Computed values

Compound; Symmetry; Functional; Result
CuIr3Y4; #229; PET-OMAD-S (machine-learned potential); V/N 19.5 A^3/atom
IrLaPt; #74; DFT-r2SCAN; formation energy from the elements -0.96 eV per atom